DFT results

At the r2SCAN hyperfine tensors in a cluster-correlation expansion level, NV (charge state −1, cap = 2 × Ge) in zinc-blende SiC with strain components (0%, +0.6%, 0%) and isotope fractions [¹³C] = 2.955% and [²⁹Si] = 0.5% shows a T_2* of 1.08 µs and a transverse relaxation time T_2 of 1.38 ms. At the DFT (PBEsol) level, aluminum arsenate [#63] shows a calculated minimum vertical gap between the valence and conduction bands of 2.92 eV. According to r2SCAN+rVV10, BaCoN [#123] has a total magnetic moment per atom of 0.0 μB per atom. At the r2SCAN meta-GGA level, Si2O(BO3)2 [#147] shows a density ρ of 2.28 g/cc, an E_hull (compound itself excluded from the hull) of 34 meV/atom and a cohesive energy of 6.55 eV atom⁻¹. According to r2SCAN+rVV10, the (210) surface of AcRh [Pm-3m] has a surface energy γ of 1.0 J/m². At the r2SCAN meta-GGA level, thallium formate [#52] shows a total magnetic moment per atom of 0.0 μB per atom. According to rev-vdW-DF2, BaCaH4 [Pmc21] has a calculated bandgap energy of 2.9 eV. At the r2SCAN meta-GGA level, K2PtH4 [P42/mnm] shows a total magnetic moment per atom of 0.0 μB per atom.